Calculated properties

[PET-MAD-S 1.6 (machine-learned potential)] CrB-type YGe (010) surface, d_slab = 10.8 Å: surface formation energy = 1.04 J m⁻²
[SevenNet-l3i5 (machine-learned potential)] AlInO3 (010) surface (Cc), d_slab = 9.2 Å: surface formation energy = 1.15 J m⁻²
[EAM (force field)] FeNi4 (C2/m), (100) surface, 3.6 Å film: surface formation energy = 1.98 J m⁻²
[MACE-MPA-0 (machine-learned potential)] GaLiO2 (100) surface (Pna21), d_slab = 13.5 Å: surface formation energy = 1.21 J m⁻²
[MEAM (force field)] Cu4Ni (001) surface (C2/m), d_slab = 10.9 Å: surface formation energy = 1.41 J m⁻²
[CHGNet 0.3.0 (machine-learned potential)] ZnTe (110) surface (F-43m), d_slab = 6.6 Å: surface formation energy = 0.09 J m⁻²; vs measured: surface energy 0.56 J/m² ((110) face, fracture energy, fracture experiments)
[SevenNet-l3i5 (machine-learned potential)] AlN (110) surface (Fm-3m), d_slab = 21.5 Å: surface formation energy = 2.99 J m⁻²
[MACE-MPA-0 (machine-learned potential)] Al2CuNi (110) surface (P4/mmm), d_slab = 8.2 Å: surface formation energy = 1.23 J m⁻²
[DFT (PBEsol)] HfMoSi (Pnma), (100) surface, 6.9 Å film: surface formation energy = 3.21 J m⁻²
[MACE-MPA-0+D3(BJ) (machine-learned potential)] ordered Hf0.5Zr0.5O2 (010) surface (Pmmn), d_slab = 5.4 Å: surface formation energy = 1.92 J m⁻²
[DFT (PBEsol)] In3P2As (100) surface (I-4m2), d_slab = 6.3 Å: surface formation energy = 0.69 J m⁻²
[LAK] rock-salt YN (001) surface (Fm-3m), d_slab = 14.6 Å (remark: doubtful: it includes the strain energy of another functional's geometry): surface formation energy = 1.05 J m⁻²
[DFT (PBEsol)] BiSnCuAu (11-20) surface (P3m1), d_slab = 6.7 Å (remark: doubtful: it includes the strain energy of another functional's geometry): surface formation energy = 0.74 J m⁻²
[r2SCAN meta-GGA] pyrite-type PdSe2 (001) surface, d_slab = 12.5 Å (remark: doubtful: it includes the strain energy of another functional's geometry): surface formation energy = 0.30 J m⁻²
[DFT (PBEsol)] Zr3C2N (10-10) surface (P6322), d_slab = 14.6 Å: surface formation energy = 2.96 J m⁻²
[PET-MAD-S 1.6 (machine-learned potential)] Re2C (10-10) surface (P63/mmc), d_slab = 7.4 Å: surface formation energy = 3.70 J m⁻²